First-principles data

Within LAK ΔSCF on r²SCAN geometries, an In atom (neighbours O at 2.08, 2.08, 2.12, 2.24, 2.28 and 2.39 Å; nearest metal Ga at 3.01 Å) in underdense amorphous InGaZnO4 of density 4.75 g/cm³ (non-defective cell, melt-quench realization 2) (remark: not checked against measurements; a learned potential made the glass) is found to have a core-level In 3d binding-energy shift (relative to its element's mean in the defect-free film) of -0.51 eV.
An In atom (neighbours O at 2.06, 2.11, 2.12, 2.16 and 2.28 Å; nearest metal In at 3.09 Å) in amorphous 10:1:1 indium-gallium-zinc oxide (non-defective cell, melt-quench realization 1) was studied in r²SCAN ΔSCF (remark: not checked against measurements; a learned potential made the glass), where its core-level In 3d binding-energy shift (relative to its element's mean in the defect-free film) equals 0.07 eV.
An In atom (neighbours O at 2.07, 2.09, 2.11, 2.12 and 2.19 Å; nearest metal Zn at 3.06 Å) in amorphous 5:1:6 indium-gallium-zinc oxide (non-defective cell, melt-quench realization 3) was studied in r²SCAN ΔSCF (remark: not checked against measurements; a learned potential made the glass), where its core-level In 3d binding-energy shift (relative to its element's mean in the defect-free film) equals -0.38 eV.
An In atom (neighbours O at 2.12, 2.13, 2.17, 2.19, 2.20 and 2.36 Å; nearest metal In at 3.22 Å; 3.09 Å from the defect) at interstitial H (charge +1; as a hydroxyl; nearest metals In at 2.5 Å, In at 2.6 Å, In at 2.9 Å, In at 3.1 Å and In at 3.3 Å) in In2O3 with an amorphous structure was studied in HSE06 ΔSCF on r²SCAN geometries (remark: not checked against measurements; a learned potential made the glass; the structure isn't a minimum in HSE06; without the cell's charged background, about 0.2 eV higher per unit of positive charge), where its core-level In 3d binding-energy shift (relative to its element's mean in the defect-free film) equals 0.39 eV.
Within HSE06 ΔSCF on r²SCAN geometries, an In atom (with a share of the trapped electrons; neighbours O at 2.13, 2.17 and 2.18 Å; nearest metal In at 2.87 Å; 2.81 Å from the defect) at interstitial H (charge -1; as a hydroxyl; nearest metals Zn at 2.5 Å, Ga at 2.5 Å, In at 2.7 Å, In at 2.8 Å and Ga at 3.0 Å) in amorphous 3:2:1 indium-gallium-zinc oxide (remark: not checked against measurements; a learned potential made the glass; metals trap two of the electrons, and in HSE06 such forms are almost never as stable as charge +1; without the cell's charged background, about 0.2 eV higher per unit of positive charge) is found to have a core-level In 3d binding-energy shift (relative to its element's mean in the defect-free film) of -0.10 eV.
An In atom (neighbours O at 2.02, 2.02, 2.13, 2.15 and 2.17 Å; nearest metal Zn at 3.08 Å; 2.52 Å from the defect) at interstitial H (charge +1; as a hydroxyl; nearest metals In at 2.4 Å, In at 2.5 Å, Ga at 2.6 Å, In at 2.8 Å and In at 3.0 Å) in amorphous 2:1:1 indium-gallium-zinc oxide was studied in HSE06 ΔSCF on r²SCAN geometries (remark: not checked against measurements; a learned potential made the glass; without the cell's charged background, about 0.2 eV higher per unit of positive charge), where its core-level In 3d binding-energy shift (relative to its element's mean in the defect-free film) equals -0.11 eV.
A random atom in amorphous 1:1:2 indium-gallium-zinc oxide (defect-free) was studied in LAK ΔSCF on r²SCAN geometries (remark: not checked against measurements; a learned potential made the glass), where its core-level In 3d binding-energy shift (relative to its element's mean in the defect-free film, mean over 12 sites) equals -0.11 eV, its core-level In 3d binding-energy shift (relative to its element's mean in the defect-free film, lowest of 12 sites) equals -0.61 eV, its core-level In 3d binding-energy shift (relative to its element's mean in the defect-free film, highest of 12 sites) equals 0.17 eV, its scatter (1σ) of the core-level In 3d binding-energy shift (over 12 sites) equals 0.23 eV, its core-level In 3d binding-energy shift (relative to its element's mean in the defect-free film, mean over the 4 sites where it's bonded to 5 O) equals 0.00 eV and its core-level In 3d binding-energy shift (relative to its element's mean in the defect-free film, mean over the 8 sites where it's bonded to 6 O) equals -0.17 eV.
An In atom (neighbours O at 2.03, 2.19, 2.23, 2.33 and 2.42 Å; H at 1.88 Å; nearest metal Ga at 2.96 Å; 1.88 Å from the defect) at an O vacancy holding one H (charge -1; as H on metal; the missing O was bonded to 3 In and 1 Ga; nearest metals Ga at 1.6 Å, In at 2.2 Å, In at 2.4 Å, In at 2.5 Å and Ga at 3.4 Å) in amorphous In-Ga-Zn oxide (In:Ga:Zn = 2:1:2) was studied in LAK ΔSCF on r²SCAN geometries (remark: not checked against measurements; a learned potential made the glass; the structure isn't a minimum in HSE06; it may ionize in a larger cell; metals trap two of the electrons, and in HSE06 such forms are almost never as stable as charge +1; without the cell's charged background, about 0.2 eV higher per unit of positive charge), where its core-level In 3d binding-energy shift (relative to its element's mean in the defect-free film) equals -0.10 eV.